Simulation summary

formula, space group, method, density [g cm⁻³], formation energy with respect to competing phases [meV atom⁻¹], atomisation energy per atom [eV/atom]
Ge23Si4, Fd-3m, r2SCAN+rVV10, 4.95, 6, 4.17